Computed values

At the r2SCAN meta-GGA level, Fe4Pd15Sb (#123) shows a DOS(EF) of 0.45 per eV per atom.
At the r2SCAN meta-GGA level, V4InAlC2 (#187) shows an E_f of -0.50 eV/atom.
According to r2SCAN meta-GGA, NaBiZn2F8 (#65) has an E_f of -2.61 eV/atom.
At the r²SCAN+rVV10 shifted to the HSE06 gap level, W3Te4Se2 (#156) shows a calculated blueshift of the absorption onset from the bandgap of 0.77 eV, an optical absorption edge at 10 μm⁻¹ (direct transitions only) of 1.80 eV, an α_dir(589 nm) of 23 per μm and a limiting efficiency of a 0.5-micrometre-thick solar cell based on the direct absorption spectrum of 11.3 %.